| Formula | Space group | Case | Theory | Result |
|---|---|---|---|---|
| CdPbTe2 | R-3m | (11-20) surface plane, 4.4 Å film | PBEsol | electron affinity 3.9 eV |
| AlGa2Li3O6 | C2/m | (010) surface plane, 8.6 Å film | PBE+D3(BJ) | ionization energy 5.7 eV |
| LiBr | - | (001) thin film, about 14 Å thick, with Ag for the outermost Li | r²SCAN | ionization energy 5.0 eV |
| chalcopyrite GaCuSe2 | - | neutral missing gallium atom (VGa), 32-atom cell, from the pure elements | PET-MAD-S 1.6+D3(BJ) (machine-learned potential) | ΔEf 2.5 eV |